In5Sb3 (I4/mmm) by DFT (r2SCAN) (remark: doubtful: the cell and its end members may not have kept one structure) => ΔE_mix vs. I4/mmm In and I4/mmm Sb -62.86 meV per atom
Sn3Te2 (P21/m, monoclinic), (010) slab, 4.0 Å thin film by DFT-PBE => ⟨dNN⟩ 2.981 Å, geometric slab thickness excluding atomic radii 2.411 Å, minimum interatomic distance 2.966 Å